| formula | system | method | remark | result |
|---|---|---|---|---|
| polar orthorhombic ZrO2 (space group 29) with cation-site La at 6.25% and compensating O vacancies on 1.56% of the O sublattice | in-plane lattice fixed to the polar phase's (001) plane at +3% biaxial strain, most stable orientation of this phase, one Zr30La2O63 special quasirandom structure | r²SCAN+rVV10 | - | average AIM (Bader) charge of La 2.15 e; average AIM (Bader) charge of Zr 2.68 e; average AIM (Bader) charge of O -1.35 e |
| TiN(100) (clean surface) | C atom (in C4H10O3P; bonded to 2 H, C and P) of reacted BuPO3H2 (split into C4H10O3P (on Ti) and H (on Ti)), adsorbate coverage of 0.56 per nm² | RPBE ΔSCF on r²SCAN+rVV10 geometries | its lab check passed, but had no case like this; other products may be lower; the hole is probably overscreened in this small cell; a charge-transfer final state, so the main line may lie higher | E_B(C 1s) (E_F = 0, calibrated to one experimental line) 285.89 eV |